Computed values

DFT (PBE) run on TaSi5C5Sn (P3, no. 143) finished: lattice parameter along the a axis = 5.817 Å, lattice parameter c = 5.091 Å, ρ = 5.567 g/cc, mean NN distance = 1.996 Å, distance from tantalum to the closest atom in its first coordination shell = 2.507 Å, first-shell Ta bond distance (max.) = 2.591 Å